Computed values

Am₃Fe₄O₁₂Sr (Pm, monoclinic) by r2SCAN+U => Fermi-level density of states g(E_F) in the presence of SOC 0.50 per eV per atom
AuCu₃Sr₂ (Fmmm, orthorhombic) by DFT (r2SCAN) => Fermi-level density of states g(E_F) in the presence of SOC 0.34 per eV per atom
AsCaPt (I4₁md, tetragonal) by DFT (r2SCAN) => Fermi-level density of states g(E_F) in the presence of SOC 0.31 per eV per atom
Au₃Ba₅ (I4/mcm, tetragonal) by DFT (r2SCAN) => Fermi-level density of states g(E_F) in the presence of SOC 0.71 per eV per atom
Pd12PtSb3 (P4/mmm) by DFT (r2SCAN) => Fermi-level density of states g(E_F) in the presence of SOC 0.36 per eV per atom
BaSb₃ (C2/m, monoclinic) by r2SCAN+rVV10 => Fermi-level density of states g(E_F) in the presence of SOC 0.12 per eV per atom
HfMnW (Imma, orthorhombic) by DFT (r2SCAN) => Fermi-level density of states g(E_F) in the presence of SOC 0.49 per eV per atom, E_coh (SOC) 5.73 eV atom⁻¹
SrIrGe2Si (I4mm) by DFT (r2SCAN) => Fermi-level density of states g(E_F) in the presence of SOC 0.33 per eV per atom
AsSbSr (Pm, monoclinic) by r2SCAN+rVV10 => Fermi-level density of states g(E_F) in the presence of SOC 0.015 per eV per atom
SrMn₄Cm₃O₁₂ (Pm, monoclinic) by r2SCAN+U => Fermi-level density of states g(E_F) in the presence of SOC 0.10 per eV per atom
Pt₁₄RhV (P4/mmm, tetragonal) by DFT (r2SCAN) => Fermi-level density of states g(E_F) in the presence of SOC 1.29 per eV per atom, E_coh (SOC) 5.27 eV atom⁻¹
Ba₄La₃Te₈Y (R3̄m, rhombohedral) by r2SCAN+rVV10 => Fermi-level density of states g(E_F) in the presence of SOC 0.48 per eV per atom
Pt₁₂Sn₃Ta (P4/mmm, tetragonal) by DFT (r2SCAN) => Fermi-level density of states g(E_F) in the presence of SOC 0.22 per eV per atom
Ag₃AuMg₄ (R3̄m, rhombohedral) by DFT (r2SCAN) => Fermi-level density of states g(E_F) in the presence of SOC 0.28 per eV per atom
Cs2PaI8 (C2/m) by r2SCAN+rVV10 => Fermi-level density of states g(E_F) in the presence of SOC 0.17 per eV per atom
Co₂IrV₂ (P4/mbm, tetragonal) by DFT (r2SCAN) => Fermi-level density of states g(E_F) in the presence of SOC 0.80 per eV per atom, E_coh (SOC) 5.17 eV atom⁻¹
Ag₃BiF₈ (P2, monoclinic) by DFT (r2SCAN) => Fermi-level density of states g(E_F) in the presence of SOC 0.06 per eV per atom
Co₂Sn (Pnma, orthorhombic) by DFT (r2SCAN) => Fermi-level density of states g(E_F) in the presence of SOC 0.56 per eV per atom
Sr2Ag4GeSb3 (P-4m2) by r2SCAN+rVV10 => Fermi-level density of states g(E_F) in the presence of SOC 0.24 per eV per atom
Ge₄Pt₂Rh (C2/m, monoclinic) by DFT (r2SCAN) => Fermi-level density of states g(E_F) in the presence of SOC 0.22 per eV per atom
Ga₅HfMn₂ (I4/mmm, tetragonal) by DFT (r2SCAN) => Fermi-level density of states g(E_F) in the presence of SOC 0.32 per eV per atom
PdPtTi₄ (P4/mmm, tetragonal) by DFT (r2SCAN) => Fermi-level density of states g(E_F) in the presence of SOC 0.54 per eV per atom
WFe2Ni9 (P4/mmm) by DFT (r2SCAN) => Fermi-level density of states g(E_F) in the presence of SOC 0.52 per eV per atom, E_coh (SOC) 4.89 eV atom⁻¹
UTaB4 (P6/mmm) by DFT (r2SCAN) => Fermi-level density of states g(E_F) in the presence of SOC 0.35 per eV per atom